O interstitial at the (10-11) twin boundary in WC-type TaN, most stable site, one solute atom per 0.90 nm² by r2SCAN → shortest O-Ta distance from the solute 2.01 Å, shortest O-N distance from the solute 2.38 Å, Bader charge of the O solute -1.30 e, Voronoi volume of the O solute 9.3 Å³